Calculated properties

Calculations on the (010) face of GaTaO4 [Pna2_1] (9.3 Å thick) with DFT-PBEsol yield a valence band maximum below the vacuum level of 8.04 eV. Calculations on the Ga_Cd defect (site 2 of 2) in Cd2HgSe3 [R3] (1-in-8 replacement) with DFT (LDA) (remark: doubtful: it includes the strain energy of another functional's geometry) yield an energy of substitution of 0.51 eV. Calculations on the (11-20) face of Ni2Ag2In5Bi [P3m1] (4.5 Å thick) with DFT-PBEsol (remark: doubtful) yield a D(E) averaged from about 0.2 eV below to about 0.2 eV above EF of 0.539 states/eV per atom. With DFT-r2SCAN, we obtain for the V_Y× defect (site 1 of 2) in Y4SnN2S [P-6m2] (32 atoms per supercell, pure elements as reference) a formation energy of 2.99 eV.